Calculated properties

Crystal; Space group; Case; Theory; Spin polarisation near the Fermi level [%]; Largest spin moment on one atom [μB]; Energy relative to the unstrained cell [meV/atom]; Mean in-plane stress, positive in tension [GPa]
La2Fe17; R-3m; +2% biaxial strain in the (0001) plane; GGA-PBEsol; -7.84; 2.521; 4.733; 2.454